| Compound | Symmetry | Case | Method | Calculated direct gap E_g,dir [eV] |
|---|---|---|---|---|
| InScMo2O8 | P-3m1 | on the lattice of InAlMo2O8 | LDA | 2.429 |